DFT results

the gas-phase dissociative electron attachment e⁻ + BaCl → Ba + Cl⁻
functional: r2SCAN-D4//ωB97X-D3(BJ)
remark: not checked against measurements
thermochemical threshold E_th(0 K): 1.47 eV

the gas-phase dissociative ionization e⁻ + CrO2Cl2 → CrOCl2 + O⁺ + 2 e⁻
functional: ωB97M-V//ωB97X-D3(BJ)
remark: not checked against measurements; unsure, as CCSD(T) disagrees; the double hybrid and the other functionals disagree
thermochemical threshold E_th(0 K): 17.15 eV

gas-phase electron-impact dissociative ionization Ag(PH₃) + e⁻ → Ag⁺ + PH₃ + 2e⁻
functional: ωB97M-V//ωB97X-D3(BJ)
remark: not checked against measurements
thermochemical threshold E_th(0 K): 7.43 eV

reaction MoOBr₃(g) + e⁻ → MoOBr₂⁺(g) + Br⁻(g) + e⁻
functional: PBE0-D3(BJ)//ωB97X-D3(BJ)
remark: not checked against measurements
thermochemical threshold E_th(0 K): 8.48 eV

gas-phase dissociative electron attachment e⁻ + OsCp2 → OsCp + Cp⁻
functional: PBE0-D3(BJ)//ωB97X-D3(BJ)
remark: not checked against measurements; a structure keeps a stray imaginary mode
thermochemical threshold E_th(0 K): 4.92 eV

the gas-phase dissociative ionization e⁻ + GaH3(C2H4) → GaH3⁺ (as loosely held pieces) + C2H4 + 2 e⁻
functional: ωB97M-V//ωB97X-D3(BJ)
remark: not checked against measurements
thermochemical threshold E_th(0 K): 10.58 eV

the gas-phase dissociative ionization e⁻ + GeMe2(OMe) → GeMe(OMe)⁺ + CH3 + 2 e⁻
functional: CCSD(T)//ωB97X-D3(BJ)
remark: not checked against measurements
thermochemical threshold E_th(0 K): 9.83 eV

gas-phase dissociative electron attachment e⁻ + HfI(NMe2)3 → HfI(NMe2)2 + NMe2⁻
functional: PBE0-D3(BJ)//ωB97X-D3(BJ)
remark: not checked against measurements
thermochemical threshold E_th(0 K): 3.73 eV

gas-phase DI channel e⁻ + AsF₂Cl → 2e⁻ + AsFCl⁺ + F
functional: CCSD(T)//ωB97X-D3(BJ)
remark: not checked against measurements
thermochemical threshold E_th(0 K): 13.58 eV

the gas-phase dissociative ionization e⁻ + CoOBr → CoO⁺ + Br + 2 e⁻
functional: CCSD(T)//ωB97X-D3(BJ)
remark: not checked against measurements
thermochemical threshold E_th(0 K): 12.13 eV

gas-phase dissociative ionization e⁻ + SnH2(vinyl) → SnH(vinyl)⁺ (rearranged) + H + 2 e⁻
functional: PBE0-D3(BJ)//ωB97X-D3(BJ)
remark: not checked against measurements
thermochemical threshold E_th(0 K): 8.39 eV

the gas-phase ion-pair formation e⁻ + HfCl4(CO) → HfCl3(CO)⁺ + Cl⁻ + e⁻
functional: B2GP-PLYP-D3(BJ)//ωB97X-D3(BJ)
remark: not checked against measurements
thermochemical threshold E_th(0 K): 8.29 eV